Calculated properties

bare monoclinic ZrO2(-111), ordered monolayer of the phosphonic acid C7H9O3P (R-PO(OH)2 → RPO3H* + H*, R = benzyl, H* on a surface anion), 4.51 molecules per nm², 2 per cell
functional: r2SCAN+rVV10 on rev-vdW-DF2 geometries
remark: not checked against measurements; a proton has passed between the heads, so the equation gives their average form
SAM formation energy per molecule vs the unfunctionalized surface and gas-phase precursor (negative if exothermic): -3.08 eV

gallium mononitride, sulfur-on-nitrogen substitution adjacent to interstitial hydrogen, net spin moment: 0 μB for charge +2, 1 μB for charge +1
functional: r²SCAN
remark: one charge is never the lowest (negative U); the pair isn't bound at some charges; this method missed its lab check
transition level ε(2+/+) measured from the VBM: 2.31 eV
transition level ε(2+/+) measured down from the CBM: 0.05 eV